When a (10-10) slab of YCu₃Ga₂ (space group P6₃/mmc) (7.1 Å thick layer) is calculated with HISS (remark: doubtful: it includes the strain energy of another functional's geometry), the γ_surf is 1.51 J/m2.

When the (100) surface of BaMgS2 (space group Pnma) (7.1 Å film) is calculated with HSE06, the calculated direct gap E_g,dir is 2.587 eV.

When YIrPtSi2 (space group P4/nmm) is calculated with PBEsol, the density of electronic states g(E) within roughly 0.4 eV on either side of the Fermi level is 0.332 states/eV per atom.

When a (010) film of La3In2 (about 7 Å thick, with Ga for the outermost In) is calculated with HSE06 (remark: doubtful: this k-mesh is coarse for a metal), the workfunction is 3.78 eV.

We ran DD-PBE0 on wurtzite ZnSe (space group P63mc) and found that its calculated maximum gap around the Fermi energy is 2.429 eV and its calculated energy of the lowest unoccupied state relative to the highest occupied state is 2.429 eV. As measured, it has a band gap of 2.8 eV (wurtzite).

We ran HSE06 on the point defect V_P⁰ (site 4 of 6) in InGa₄BP₆ (space group P1) (24-site supercell, all Δμ = 0 relative to the elemental phases) (remark: doubtful: it includes the strain energy of another functional's geometry) and found that its defect formation enthalpy ΔH_f is 2.83 eV.

When the point defect Sn_Pd (11-fold site) in Pd₂Ge (space group P31m) (1 in every 18 substituted) is calculated with PBEsol, the density of electronic states g(E) within roughly 0.4 eV on either side of the Fermi level is 0.243 states/eV per atom.

We ran BEEF-vdW on the point defect Pd_Ni (4-fold site) in Sr₂IrNi₃Sn₄ (space group P-4m2) (1 in every 12 substituted) and found that its density of electronic states g(E) within roughly 0.4 eV on either side of the Fermi level is 0.607 states/eV per atom.

When the point defect Hf_V in VWMoRu (space group F-43m) (1 in every 8 substituted) is calculated with rSCAN, the density of electronic states g(E) within roughly 0.4 eV on either side of the Fermi level is 0.904 states/eV per atom.

When the point defect Ga_Sb⁰ (site 1 of 4) in GaAl₅Sb₆ (space group Pmm2) (48-site supercell, all Δμ = 0 relative to the elemental phases) is calculated with r²SCAN (remark: doubtful), the defect formation enthalpy ΔH_f is 2.15 eV.

When the point defect In_Ag (6-fold site) in Zr₃Ag₃S₈ (space group R-3m) (1 in every 6 substituted) is calculated with PET-OMat-S (machine-learned potential), the energy of substitution is -2.04 eV.

When the point defect Cd_Hg in K₂HgGeI₆ (space group R3) (1 in every 4 substituted) is calculated with HSE06, the calculated maximum gap around the Fermi energy is 2.155 eV and the calculated energy of the lowest unoccupied state relative to the highest occupied state is 2.155 eV.

We ran WC on Cd substituting for Nb in Sr2AlNbO6 (space group Fm-3m) (1 in 4) (remark: doubtful: the moment doesn't fit the electron count, so bands are partly filled on this k-mesh) and found that its calculated maximum gap around the Fermi energy is 2.725 eV and its calculated energy of the lowest unoccupied state relative to the highest occupied state is 0.000 eV.

We ran PBEsol on Hg substituting for Ga in orthorhombic LaGaO3 (space group Pnma) (1 in 8) and found that its energy of substitution is 6.29 eV.

We ran rVV10 on Hf₃Zr₂SSe₉ (space group Cm) and found that its directionally averaged hole effective mass (harmonic mean) is 0.587 m₀, its polycrystalline shear modulus in the Voigt-Reuss-Hill approximation is 22.94 GPa, its E_Hill is 56.74 GPa and its ν (Hill average) is 0.237.

When K substituting for Ba in BaSi2 (space group P6/mmm) (1 in 12) is calculated with r²SCAN, the unit cell dimension a is 4.110 angstrom, the c is 5.142 angstrom, the mean dopant-site bond length (CN = 12) is 3.518 angstrom and the relative change in volume per atom is -0.439 %.

We ran PBEsol on V substituting for Mn in PbMn2O6 (space group P-31m) (1 in 6) (remark: not the ground state) and found that its unit cell dimension a is 4.928 angstrom, its c is 4.696 angstrom, its mean dopant-site bond length (CN = 6) is 1.863 angstrom and its relative change in volume per atom is 1.526 %.

When a (010)-cut slab of WPt₂ (roughly 8 Å in thickness, outermost Pt sites occupied by Ir) is calculated with r²SCAN, the workfunction is 5.03 eV.

We ran PET-OMAD-S (machine-learned potential) on Cs₂VOF₅ (space group I4mm) and found that its elastic constant C44 is 6.28 GPa, its ν (Hill average) is 0.334, its longitudinal acoustic velocity (polycrystalline average) is 2.481 km/s, its transverse elastic wave velocity in the polycrystal is 1.239 km/s and its Debye characteristic temperature from elastic data is 153.3 K.

When Ti₃Cu (space group Pm-3n) is calculated with r2SCAN+D3(BJ), the density of electronic states g(E) within roughly 0.4 eV on either side of the Fermi level is 1.099 states/eV per atom.

We ran r2SCAN+SOC on the point defect Br_Se (site 6 of 6) in WMo₃Se₆Te₂ (space group Cm) (1 in every 12 substituted) (remark: doubtful: it includes the strain energy of another functional's geometry) and found that its energy of substitution is 1.22 eV.

We ran PBEsol on Cd₄ZnS₅ (space group R3m) and found that its wavenumber of the lowest-lying optical phonon at the Brillouin zone centre (negative if imaginary) is 30.04 cm⁻¹.

We ran r2SCAN+rVV10 on Tl substituting for In in MnPd6In (space group P4/mmm) (1 in 4) and found that its density of electronic states g(E) within roughly 0.4 eV on either side of the Fermi level is 0.735 states/eV per atom, its spin polarization P close to the Fermi level is -7.24 %, its net spin magnetisation per cell is 18.8 μB and its maximum spin magnetic moment on a single atom is 4.207 μB.

We ran r²SCAN on the point defect Cd_Zn (site 2 of 3) in BaZn₅ (space group Cmcm) (1 in every 20 substituted) and found that its energy of substitution is 0.25 eV.